Computed values

[r2SCAN] CaMn2P2 (I4/mmm), (101) surface, top layer P, then Mn: occupied surface-state level above the bulk VBM = 0.22 eV, directionally averaged tensile surface stress = 0.3 N/m
[r²SCAN+U+rVV10] cesium tetrabromomanganate(II) (Cs2MnBr4) (Pnma), (001) surface, top layer Cs, then 2 Br: occupied surface-state level above the bulk VBM = 0.19 eV, directionally averaged tensile surface stress = 0.1 N/m
[r2SCAN] PtF4 (Fdd2), (010) surface, ending in half a plane of F over half a plane of F and Pt: occupied surface-state level above the bulk VBM = 1.10 eV, unoccupied surface-state depth (Ec − Ess) = 0.12 eV, directionally averaged tensile surface stress = 0.3 N/m
[r2SCAN] monoclinic copper niobate (P21/c), (011) surface, top layer O, then O, Nb, O, NbO, 2 O, O and Nb: occupied surface-state level above the bulk VBM = 0.16 eV, unoccupied surface-state depth (Ec − Ess) = 0.47 eV, directionally averaged tensile surface stress = -0.8 N/m
[r²SCAN+U] ordered Rb0.5Na3.5CoO3 (C2/m), (001) surface, top layer half a plane of Rb, then NaO: occupied surface-state level above the bulk VBM = 0.14 eV, directionally averaged tensile surface stress = 0.4 N/m
[r2SCAN] strontium metaborate (SrB2O4) (Pbcn), (102) surface, top layer half a plane of O, then half a plane of B2O2, half a plane of SrO2, half a plane of B2O2, half a plane of O and Sr: occupied surface-state level above the bulk VBM = 1.33 eV, unoccupied surface-state depth (Ec − Ess) = 0.51 eV, directionally averaged tensile surface stress = 0.1 N/m
[r2SCAN] Cu2WO5 (C2/m), (10-1) surface, top layer O, then O: occupied surface-state level above the bulk VBM = 0.16 eV, directionally averaged tensile surface stress = 0.0 N/m
[r²SCAN+rVV10] Ba2ErCl7 (P21/c), (010) surface, top layer Cl, then Ba (remark: 4f levels left out): occupied surface-state level above the bulk VBM = 0.33 eV, directionally averaged tensile surface stress = 0.5 N/m
[r2SCAN] LaAgO2 (P63/mmc), (10-11) surface, top layer half a plane of La, then O: occupied surface-state level above the bulk VBM = 0.24 eV, unoccupied surface-state depth (Ec − Ess) = 0.32 eV, directionally averaged tensile surface stress = 0.0 N/m
[r2SCAN] Ba2ZnO3 (C2/c), (010) surface, top layer 2 Ba, then 2 O: occupied surface-state level above the bulk VBM = 0.41 eV, directionally averaged tensile surface stress = 1.6 N/m
[r2SCAN] Zn2In2O5 (R3m), (11-20) surface, top layer Zn2In2O5, then Zn2In2O5: occupied surface-state level above the bulk VBM = 0.18 eV, directionally averaged tensile surface stress = 1.2 N/m
[r2SCAN] RhPS (Pca21), (010) surface, top layer S, then Rh: occupied surface-state level above the bulk VBM = 0.18 eV, unoccupied surface-state depth (Ec − Ess) = 0.41 eV, directionally averaged tensile surface stress = 1.7 N/m